CrSeS [P6_3mc] by r2SCAN+rVV10 → magnetic moment per atom 0.00 μB/atom